Task: estimate the DD-r2SCAN result for Sn at the Hf position paired with a vacancy on the O sublattice in m-HfO2 (3-fold Hf-coordinated O site, mean distance 2.08 Å, total magnetic moment 0 μB for q = 0 and 1 μB for q = -1) (remark: the host also self-traps holes; such values missed their lab check).
Answer: PL band width W(0 K) for hole capture by the -1 state 0.45 eV

Task: estimate the DD-r2SCAN result for a vacancy of Si next to interstitial Li in diamond cubic Si (Fd-3m) (net spin 2 μB at charge -1 and 1 μB at charge -2) (remark: the spin is unsure; such values missed their lab check).
Answer: PL band width W(0 K) for hole capture by the -2 state 0.13 eV

Task: estimate the DFT-HSE06 result for Nb on Si's site in 4H-SiC (P63mc) (on the quasi-cubic site of Si, net spin 1 μB at charge 0 and 2 μB at charge -1) (remark: such values missed their lab check).
Answer: PL band width W(0 K) for hole capture by the -1 state 0.33 eV

Task: estimate the DD-r2SCAN result for Cd on Ga's site next to a vacancy of N in wurtzite GaN (P63mc) (net spin 0 μB at charge +2 and 1 μB at charge +1) (remark: one charge is never the lowest (negative U); such values missed their lab check).
Answer: full width at half maximum of the emission band at 0 K for electron capture at charge +2 0.39 eV